| Compound | Symmetry | System | Functional | Remark | Result |
|---|---|---|---|---|---|
| CsPbCO3H | P-6m2 | - | PBEsol | - | mean atomic volume 17 Å³ per atom |
| AgTiBi2Te4 | P2/m, No. 10 | under an applied pressure of 2 GPa | PBEsol | doubtful | electronic density of states near the Fermi level (within about 0.2 eV) 0.620 states/eV per atom |
| Mg2BeCd3Se6 | P3m1 | - | HSE06 | - | mean atomic volume 26 Å³ per atom |
| AlB4NP4 | R3m | at 10 GPa | r2SCAN | - | electronic density of states near the Fermi level (within about 0.2 eV) 0.166 states/eV per atom |
| AlHfTaO6 | P4_2nm, No. 102 | in the AlGeTaO6 lattice | PBEsol | - | CBM effective mass 0.96 m₀ |
| TaMoCo6 | P-6m2, No. 187 | - | MACE-MPA-0 (machine-learned potential) | - | E_f -0.1 eV per atom |
| CaIrPd | Imma, No. 74 | in the CaIrNi lattice | HISS | - | calculated electronic band gap 0.0 eV |
| ZrIrPb | P-62m, No. 189 | - | r2SCAN | - | mean atomic volume 20 Å³ per atom |
| hexagonal GeSb4Te7 | P-3m1, No. 164 | - | optB88-vdW | - | calculated minimum direct band gap 0.282 eV |
| W2ReS4Se2 | Cm | at 1 GPa | vdW-DF2 | - | calculated electronic band gap 0.0 eV |
| LiCd2ScTe4 | I-42m, No. 121 | - | r2SCAN | - | E_f -0.9 eV per atom |
| ordered Cs1.5K1.5H2F | C2, No. 5 | - | BEEF-vdW | doubtful | CBM effective mass 0.84 m₀ |